DFT results

crystal  symmetry  functional  remark  energy of mixing from Cd5ZnSe3Te3 and Hg5ZnSe3Te3 in the Cm structure [meV/atom]
ZnHg3Cd2Se3Te3  Cm  r2SCAN+rVV10  doubtful: it includes the strain energy of another functional's geometry  -1.460